First-principles data

Task: estimate the PBE+D3(BJ) result for HfPtS4 [P2/m] (-1.6% uniaxial strain along [001]).
Answer: calculated bandgap 0.60 eV